First-principles data

With ωB97X-D3(BJ), we obtain for gaseous CFClBr2⁺ (doublet, rearranged, cation of: dibromochlorofluoromethane) a Hirshfeld spin population on the Cl atom of 0.00 and a Hirshfeld spin population on each Br atom of 0.49. Calculations on gaseous MoOCl(NH2) (name: amidochlorooxomolybdenum) with ωB97X-D3(BJ) (remark: a ground state's spin is unsure) yield a Hirshfeld spin population on the Cl atom of 0.10 and a Hirshfeld spin population on the amido ligand of 0.10.